Computed values

crystal & symmetry & system & theory & result \\
\hline
InGa$_{4}$N$_{5}$ & R3m & +1.5% equibiaxial strain in (0001) & PBEsol & direction-averaged hole mass m$_{h}$ (harmonic mean) 0.345 m_e; ΔE vs. the undeformed cell 6.116 meV per atom; average in-plane stress (tensile positive) 5.075 GPa \\
Hf$_{2}$GeSiO$_{8}$ & Cmm2 & - & PBEsol & direction-averaged hole mass m$_{h}$ (harmonic mean) 2.008 m_e; Voigt–Reuss–Hill shear modulus 126.5 GPa; Young's modulus (Voigt–Reuss–Hill average) 321.4 GPa; VRH Poisson's ratio 0.271; aggregate compressional wave velocity V$_{P}$ 7.198 km s⁻¹ \\